{"compound": "CdZnS2", "space_group": "R3m", "system": "-2% biaxial strain in the (0001) plane", "method": "AM05", "mean atomic volume [Å³ per atom]": 22}